KTaF6 (R-3m) by GGA-PBEsol -> mean electron effective mass 6.09 electron masses
HfVI6 (P-31m) by r2SCAN+D3(BJ) (remark: not the ground state) -> mean electron effective mass 0.79 electron masses